Simulation summary

SrMgIn2 (Cmcm, #63)
functional: r²SCAN
In–In nearest-neighbor distance: 2.94 angstrom
minimum magnesium–indium bond distance d_min: 3.07 angstrom
minimum strontium–indium bond distance d_min: 3.42 angstrom

K2Na2Sm4Nb2O13 (C2/c)
functional: r²SCAN
minimum niobium–oxygen bond distance d_min: 1.83 angstrom
minimum sodium–oxygen bond distance d_min: 2.27 angstrom
minimum samarium–oxygen bond distance d_min: 2.35 angstrom
minimum potassium–oxygen bond distance d_min: 2.80 angstrom

TiNi15Sb4 (P4/mmm, #123)
functional: r²SCAN
Ni–Ni nearest-neighbor distance: 2.52 angstrom
minimum titanium–nickel bond distance d_min: 2.52 angstrom
minimum nickel–antimony bond distance d_min: 2.60 angstrom

CuMnAm2O6 (P2_1/c, #14)
functional: r2SCAN+U
minimum manganese–oxygen bond distance d_min: 1.90 angstrom
minimum copper–oxygen bond distance d_min: 1.95 angstrom
minimum americium–oxygen bond distance d_min: 2.29 angstrom

Sc2Ag2In (P4/mbm, #127)
functional: r²SCAN
Ag–Ag nearest-neighbor distance: 2.78 angstrom
minimum scandium–silver bond distance d_min: 2.82 angstrom
minimum silver–indium bond distance d_min: 2.99 angstrom

C13H16N2O9 (P2_1, #4)
functional: r2SCAN+rVV10
minimum hydrogen–oxygen bond distance d_min: 0.98 angstrom
minimum hydrogen–nitrogen bond distance d_min: 1.03 angstrom
minimum carbon–hydrogen bond distance d_min: 1.08 angstrom
minimum carbon–oxygen bond distance d_min: 1.21 angstrom
C–C nearest-neighbor distance: 1.36 angstrom
minimum carbon–nitrogen bond distance d_min: 1.36 angstrom

Li2Y2Ge3 (Cmcm)
functional: r²SCAN
Ge–Ge nearest-neighbor distance: 2.46 angstrom
minimum lithium–germanium bond distance d_min: 2.52 angstrom
minimum yttrium–germanium bond distance d_min: 3.02 angstrom

Pt4B3 (C2/c, #15)
functional: r²SCAN
minimum platinum–boron bond distance d_min: 2.10 angstrom

Cs4AgIBr2 (P2/m, #10)
functional: r2SCAN+rVV10
minimum cesium–bromine bond distance d_min: 3.61 angstrom
minimum cesium–silver bond distance d_min: 3.76 angstrom
minimum cesium–iodine bond distance d_min: 3.79 angstrom

AgCd3Cl8 (C2/m, #12)
functional: r2SCAN+rVV10
minimum silver–chlorine bond distance d_min: 2.44 angstrom
minimum cadmium–chlorine bond distance d_min: 2.59 angstrom

LaTh3As4 (Cmmm, #65)
functional: r2SCAN+rVV10
minimum thorium–arsenic bond distance d_min: 2.98 angstrom
minimum lanthanum–arsenic bond distance d_min: 3.04 angstrom

C17H16O2 (P-1)
functional: r2SCAN+rVV10
minimum carbon–hydrogen bond distance d_min: 1.08 angstrom
minimum carbon–oxygen bond distance d_min: 1.22 angstrom
C–C nearest-neighbor distance: 1.38 angstrom

SrLa2Te4 (Imma, #74)
functional: r2SCAN+rVV10
minimum lanthanum–tellurium bond distance d_min: 3.18 angstrom
minimum strontium–tellurium bond distance d_min: 3.29 angstrom

W3Pt2N (P4_132, #213)
functional: r²SCAN
minimum tungsten–nitrogen bond distance d_min: 2.16 angstrom
Pt–Pt nearest-neighbor distance: 2.61 angstrom

MgPd6Zn5 (Cmmm, #65)
functional: r²SCAN
minimum palladium–zinc bond distance d_min: 2.62 angstrom
minimum magnesium–palladium bond distance d_min: 2.68 angstrom

Ca6Mg2Rh (Fm-3m, #225)
functional: r²SCAN
minimum calcium–rhodium bond distance d_min: 2.70 angstrom
minimum calcium–magnesium bond distance d_min: 3.82 angstrom